{"formula": "clean ruthenium (0001) versus OH-terminated amorphous SiO₂ (4.1 OH/nm²)", "case": "initial uptake of HfCl4 after the inhibitor butanal (100 Pa; a layer with a one-molecule gap in each cell wherever it stays), precursor gas at 10 Pa", "xc": "transition-state theory on rev-vdW-DF2//r2SCAN+rVV10 (no better than guessing on published processes)", "remark": "this method missed its lab check on sticking probabilities; first steps on ideal surfaces, not a film's selectivity; one patch of a glass that a learned potential made; the slab has a lower form; this approach missed its lab check on selectivity; uptake on Ru(0001) may be too high", "log10 of the uptake selectivity for Ru(0001) over SiO₂ (ratio of rates) at 150 °C": 0.1, "log10 of the uptake selectivity for Ru(0001) over SiO₂ (ratio of rates) at 250 °C": 0.4, "log10 of the uptake selectivity for Ru(0001) over SiO₂ (ratio of rates) at 350 °C": 1.0}